First-principles data

We ran rev-vdW-DF2 on YAgSe2 (P-421m) and found that its hole conductivity effective mass (directional harmonic mean) is 0.535 m_0.